Calculated properties

According to r2SCAN meta-GGA, CsTaO3 (P4mm) has an average volume per atom of 18.1 Å³ per atom. At the r2SCAN meta-GGA level, ThZr2N4 (Fd-3m) (carriers: holes, per-atom: 0.1) shows a r2SCAN Tc for p-type doping of 0.1 holes per atom of 0.5 K, a superconducting Tc from an anisotropic r2SCAN calculation at a hole concentration of 0.1 per atom of 0.5 K, a λ (r2SCAN, 0.1 holes/atom) of 0.35 and an Allen–Dynes log-average phonon frequency (0.1 holes/atom, r2SCAN) of 30.4 meV. At the r2SCAN meta-GGA level, ScFe3Co4 intermetallic (Im-3m) shows a density ρ of 7.60 g/cm³, a formation energy with respect to competing phases of 54 meV/atom, an energy of cohesion of 4.79 eV per atom and a Fermi-level density of states of 0.26 per eV per atom. At the r2SCANh level, BiTa7O19 (bismuth tantalum oxide) (P-6c2) shows a formation energy of -2.96 eV per atom. According to r2SCAN meta-GGA, the (11-20) surface of AlB2-type CaSi2 (P6/mmm) has a work function of 3.70 eV. At the r2SCAN with the coupling to phonons level, Sc3Zr2N4 (scandium zirconium nitride) (R-3m) shows a Sommerfeld coefficient γ (r2SCAN, SOC-corrected where applicable) of 9.32 mJ/(mol K²). According to Boltzmann equation in PET-MAD, on a structure that the potential relaxed and DFT didn't, Zn3P2O8 (C2/c) (temperature: 300) has an average lattice thermal conductivity at 300 K from the Boltzmann transport equation with a machine-learned potential of 1.91 W/(m·K), a lattice thermal conductivity along the most conductive direction at 300 K from the Boltzmann transport equation with a machine-learned potential of 2.19 W/(m·K), a smallest principal value of the MLIP-based BTE lattice thermal conductivity tensor at 300 K of 1.44 W/(m·K), a ratio of maximum to minimum directional lattice thermal conductivity at 300 K from the Boltzmann transport equation with a machine learning interatomic potential of 1.52, a mean lattice contribution to the thermal conductivity at 300 K with all elements monoisotopic (Boltzmann equation, machine-learnt potential) of 1.92 W/(m·K) and a mean ratio of phonon linewidth to phonon frequency at 300 K from the Boltzmann equation with MLIP force constants of 3.48 %. At the r2SCAN+rVV10 level, Pb7Sb2F20 (Imm2) shows a density ρ of 7.35 g/cm³, a formation energy with respect to competing phases of 24 meV/atom and an energy of cohesion of 4.11 eV per atom. According to r2SCAN+U+rVV10, NbVO5 (niobium vanadium oxide) (P2_1/c) has a shear modulus of elasticity of 34 GPa and an elastic modulus of 78 GPa. At the r2SCAN meta-GGA level, RbRaYWO6 (F-43m) shows a shear modulus of elasticity of 84 GPa and an elastic modulus of 211 GPa. At the r2SCAN+rVV10 level, the (111) facet of Zn3In20SnO32 (zinc indium tin oxide) (P-43m) shows an E_surf of 0.76 J m-2. According to r2SCAN meta-GGA, KCo2Al8Si (potassium cobalt aluminum silicide) (Cmmm) has a room-temperature resistivity of 12.3 μΩ·cm. According to r2SCAN+D4, HfIr3Te2 (hafnium iridium telluride) (P-3m1) has a density ρ of 13.99 g/cm³, a formation energy with respect to competing phases of 589 meV/atom and a Fermi-level density of states of 0.53 per eV per atom. According to r2SCAN meta-GGA, CuCdBeGaTe4 (I-4) has an average volume per atom of 27.8 Å³ per atom. According to r2SCAN meta-GGA, MgSn(PO4)2 (C2/m) has a shear modulus of elasticity of 66 GPa and an elastic modulus of 159 GPa. At the r2SCAN meta-GGA level, Cu3NiPd2O6 (copper nickel palladium oxide) (Pmmm) shows a bulk modulus B of 176 GPa. According to r2SCAN meta-GGA, Gd4MgRu intermetallic (F-43m) has a density ρ of 7.53 g/cm³, a formation energy with respect to competing phases of -16 meV/atom, an energy of cohesion of 4.22 eV per atom and a Fermi-level density of states of 0.75 per eV per atom. According to r2SCAN meta-GGA, the (110) facet of Pb4HfTi3O12 (lead hafnium titanium oxide) (I4mm) has an E_surf of 1.13 J m-2. According to r2SCAN meta-GGA, the (101) surface of AgGaGe2P4 (I-42m) (remark: may be polar) has an E_surf of 0.78 J m-2. According to Boltzmann equation in the hybrid HSE06, Ca5Si2N6 (C2/m) (temperature: 300) has a HSE06-BTE ⟨κl⟩ at 300 K of 1.95 W/(m·K), a smallest principal value of the HSE06 BTE lattice thermal conductivity tensor at 300 K of 1.60 W/(m·K), a ratio of maximum to minimum directional lattice thermal conductivity at 300 K from the Boltzmann transport equation with HSE06 of 1.51, a mean relative phonon linewidth at 300 K (BTE, HSE06) of 3.54 % and a ratio of coherences' conductivity κC to total lattice thermal conductivity at 300 K (Boltzmann equation, HSE06) of 33.31 %. According to r2SCAN meta-GGA, CaNb2O6 (C2/m) has a net magnetization of 0.00 Bohr magnetons per atom. According to r2SCAN meta-GGA, BaSnF6 (barium tin fluoride) (R-3) has a density ρ of 5.26 g/cm³, a formation energy with respect to competing phases of -105 meV/atom and an energy of cohesion of 4.69 eV per atom. At the r2SCAN meta-GGA level, RbMn8As4Te2 (I4/mmm) shows a largest site-resolved magnetic moment of 4.00 μ_B, a μ_0M_s of 0.00 T, an absolute spin polarisation at the Fermi level of 0.00 % and an energy of the lowest non-ferromagnetic order relative to the ferromagnetic state of -337 meV per magnetic atom. At the r2SCAN meta-GGA level, AlSBr (P2_13) shows a shear modulus of elasticity of 7 GPa and an elastic modulus of 16 GPa.